First-principles data

## Li₄Si in #87
anisotropic Eliashberg theory in r²SCAN results
anisotropic Eliashberg Tc (r2SCAN): 0.0 K

## La₃BeCl₃ in #221
r²SCAN+rVV10 results
ΔHf: -1.66 eV atom⁻¹

## Ra₂PbF₆ in #44
hybrid DFT (HSE06) results
net magnetization: 0.00 μB/atom

## scheelite-type NaLaMo₂O₈ in #82
DFT (r2SCAN) results
net magnetization: 0.00 μB/atom

## NBT in #7
DFT (r2SCAN) results
electronic contribution to the dielectric constant: 5.83
lowest optic-mode frequency ω_opt,min: 55 1/cm
highest optical phonon frequency for q → 0 including the nonanalytic term: 891 1/cm
refractive index for light polarised along the slowest principal axis: 2.49
max. principal BEC of Ti: 6.74 e

## Ti₄Ag₇Zn₂Ga₃ in #123
r²SCAN+rVV10 results
net magnetization: 0.00 μB/atom

## SrLaOs₂N₄ in #139
DFT (r2SCAN) results
net magnetization: 0.00 μB/atom

## Li2AgBiSe3 in P-1
G₀W₀@r²SCAN (with r²SCAN's spin-orbit coupling added) results
calculated smallest direct gap from G0W0 with spin-orbit coupling: 1.78 eV
calculated difference between the direct and fundamental band gaps (G0W0+SOC): 0.05 eV

## indium oxide iodide in #59
r²SCAN+rVV10 results
conduction-band density of states effective mass: 0.23 m_0
m*e along the lightest axis: 0.21 m_0
electron effective mass in the heaviest direction: 0.29 m_0
energy separation to the next conduction band at the CBM: 2.21 eV
hole DOS mass: 3.49 m_0
lowest hole effective mass in any crystal direction: 0.37 m_0

## wurtzite cadmium(II) sulfide
optB86b-vdW results
ΔHf: -0.65 eV atom⁻¹
experiment: formation enthalpy -162 kJ/mol (α (hexagonal), 298 K)

## Sc6Ir7Al16 in Fm-3m
r²SCAN, for the best-conducting or the mean polarisation results
remark: above a zero of ε1 at 0.26 eV that is too damped to count
ħω_p of the lowest plasmon (most conductive polarisation or polarisation average): 18.72 eV

## rubidium hexafluorogermanate in #164
hybrid DFT (HSE06) results
calculated bandgap energy: 8.69 eV

## ordered Hf₀.₇₅Ti₀.₂₅O₂ in #3
DFT (r2SCAN) results
ΔHf: -3.65 eV atom⁻¹

## SnMoO3F2 in P1
r²SCAN with independent particles and HSE06's gap, at long wavelengths results
independent-particle birefringence Δn in the long-wavelength limit: 0.241
n(0) (IPA): 2.08

## TlPbTeI in #36
r²SCAN+rVV10 results
net magnetization: 0.00 μB/atom

## GaSi3P in Pmn21
DD-RSH-CAM with spin-orbit coupling results
calculated bandgap energy: 1.36 eV